Calculated properties

According to r2SCAN+rVV10, the reaction O-H* + Si2Cl6 → O-Si(SiCl3)Cl2* + HCl (first ligand exchange; SiCl3 = trichlorosilyl) on dried amorphous SiO2, with strained, exposed Si and 1.4 free OH per nm² (simulation cell of area 1.45 nm²) (remark: one patch of a glass that a learned potential made) has a highest occupied level of the slab (before the step, relative to vacuum) of -8.00 eV, a lowest unoccupied level of the slab (before the step, relative to vacuum) of -2.22 eV, a highest occupied level of the slab (after the step, with any gaseous product gone, relative to vacuum) of -7.85 eV and a lowest unoccupied level of the slab (after the step, with any gaseous product gone, relative to vacuum) of -2.10 eV.